* hydroxylated (101) surface of α-cristobalite SiO₂, 4.9 OH nm⁻², all single silanols, reaction O-Zr(C5H5)(NMe2)2* + H → O-Zr(C5H5)(NMe2)* + HNMe2 (ligand's removal by a hydrogen atom; following O-H* + ZrCp(NMe2)3 → O-Zr(C5H5)(NMe2)2* + HNMe2; the grafted Zr is bonded to one O of the surface), 1.63 nm² cell: r2SCAN+rVV10 (remark: other bonds change too) ZPE correction to the reaction energy, separated reactants → separated products 0.28 eV
* bare TiO₂-terminated tetragonal SrTiO₃(001), etch step HCl(g) → Cl (on 1 Ti) + H (on 1 O) (HCl splitting its H-Cl bond, starting over Ti and O), 1.21 nm² cell: r2SCAN+rVV10 ΔZPE of reaction (separated reactants → product) 0.16 eV
* bare β-Si3N4(0001), reaction ZnEt2 → ZnEt* + Et* (dissociative adsorption), 1.50 nm² cell: r2SCAN+rVV10 zero-point correction to the reaction energy (from the separated reactants to the product) 0.08 eV
* clean AlN(101̄0) surface, etch step SF4(g) → 2 F (each on 1 Al) + SF2 (on 1 N) (SF4 breaking its S-F bond), 0.93 nm² cell: r2SCAN+rVV10 ΔZPE of reaction, from isolated reactants to product 0.01 eV
* otherwise saturated H/Si(001)-(2×1) surface, reaction SnCl2(g) → SnCl2* (addition to dangling bonds; the Sn atom bridges the two sites) at the two atoms of one dimer (bare Si and bare Si), 2.36 nm² cell: r2SCAN+rVV10 zero-point correction to the reaction energy (from the separated reactants to the product) 0.03 eV
* otherwise H-covered GaN(000-1), reaction CH3* + H* → CH4(g) (recombinative desorption) at two neighbouring top atoms (N-CH3 and N-H), H on three top atoms in four, 1.05 nm² cell: r2SCAN+rVV10 ZPE(separated products) − ZPE(initial state) -0.18 eV
* otherwise clean Si(001)-2×1 in which one P atom sits in the nearest like top site that has no bond to the site, reaction GeH3* → GeH2* + H* (decomposition of an adsorbed fragment; the group's H moves to a surface Si atom that is three or more bonds from its site, and its Ge atom bonds to a surface P atom that is two bonds from its site) at the two atoms of one dimer (Si-GeH3 and Si-H), 2.36 nm² cell: r2SCAN+rVV10 (remark: a bare dimer is flat rather than buckled in some state) ZPE(final state) − ZPE(initial state) 0.01 eV
* fluorinated monoclinic ZrO2(-111), with 18.0 F per nm², etch step *ZrF4 + *O + HF(g) + H2O(g) → *ZrF4-F + *O-H + H2O(g) (HF splitting its H-F bond over ZrF4 and O, with H2O as the proton's relay), at a site with one Zr that starts bonded to O at 1.97, O at 1.99, O at 2.24, F at 2.02, F at 2.07, F at 2.16 and F at 2.36 Å, 1.33 nm² cell: r2SCAN+rVV10 (remark: the surface is metastable, as it has a lower form) ZPE correction to the reaction energy (separated reactants → separated products) 0.11 eV